Calculated properties

trigonal HgPbSnSe3 (P3m1); WC; calculated E_gap: 0.00 eV